formula  symmetry  case  method  remark  result
W3Ti  Pmm2  -  GAM  doubtful  mean density of states in a window of roughly ±0.2 eV centred on E_F 0.906 states/eV per atom
Mo2Si3C5  R3m, no. 160  biaxial ε_∥ = +2%, (0001) plane  DFT-LDA  -  mean density of states in a window of roughly ±0.2 eV centred on E_F 0.340 states/eV per atom; strain energy 11.78 meV atom⁻¹; mean biaxial stress (tension positive) 8.381 GPa
Al3PtTi2  P3m1, no. 156  -  DFT (PBEsol)  -  mean density of states in a window of roughly ±0.2 eV centred on E_F 0.632 states/eV per atom
Cr3TiW2  Amm2, no. 38  -  AM05  -  mean density of states in a window of roughly ±0.2 eV centred on E_F 0.555 states/eV per atom
CaPdLiZn  R3m  -  DFT (PBEsol)  -  mean density of states in a window of roughly ±0.2 eV centred on E_F 0.458 states/eV per atom; mean Fermi speed 6.205 10⁵ m/s; G_Hill 17.65 GPa; Hill-averaged Young's modulus 46.61 GPa; elastic tensor component C11 95.57 GPa; elastic tensor component C12 54.00 GPa
ScCu3S4  Cmmm, no. 65  -  N12  -  mean density of states in a window of roughly ±0.2 eV centred on E_F 0.550 states/eV per atom
CdPt2  P-3m1, no. 164  -  WC  -  mean density of states in a window of roughly ±0.2 eV centred on E_F 0.547 states/eV per atom; mean Fermi speed 6.060 10⁵ m/s
GaNb4GeC2  P-6m2, no. 187  -  r2SCAN meta-GGA  -  mean density of states in a window of roughly ±0.2 eV centred on E_F 0.369 states/eV per atom
AuPd  Pmmn  -  HSE06 hybrid DFT  -  mean density of states in a window of roughly ±0.2 eV centred on E_F 0.338 states/eV per atom
Pt4MoNb  Pmmm, no. 47  -  r2SCAN meta-GGA  -  mean density of states in a window of roughly ±0.2 eV centred on E_F 0.560 states/eV per atom
Ni2CoFe  P4/mmm, no. 123  (001) plane strained biaxially by +2%, remaining dimensions unchanged  DFT-LDA  -  mean density of states in a window of roughly ±0.2 eV centred on E_F 0.886 states/eV per atom; mean Fermi speed 2.923 10⁵ m/s; spin polarization P close to the Fermi level -51.12 %; maximum atom-resolved spin moment 2.587 μ_B; strain energy 13.07 meV atom⁻¹; mean biaxial stress (tension positive) 9.837 GPa
Pt2Mo  I4/mmm, no. 139  in the TaPt2 lattice  HSE06 hybrid DFT  -  mean density of states in a window of roughly ±0.2 eV centred on E_F 0.364 states/eV per atom; mean Fermi speed 3.240 10⁵ m/s
NiFe2Hf3  P4/mmm, no. 123  -  LAK  -  mean density of states in a window of roughly ±0.2 eV centred on E_F 0.770 states/eV per atom
GaRu3Ti2  P4/mmm, no. 123  -  r²SCAN+SOC  doubtful  mean density of states in a window of roughly ±0.2 eV centred on E_F 0.425 states/eV per atom
Sn2LaSb  P4/mmm, no. 123  -  MS-B86bl  -  mean density of states in a window of roughly ±0.2 eV centred on E_F 0.574 states/eV per atom
SnSe  Fmm2, no. 42  P = 3 GPa  r²SCAN+rVV10  -  mean density of states in a window of roughly ±0.2 eV centred on E_F 0.160 states/eV per atom; mean Fermi speed 5.837 10⁵ m/s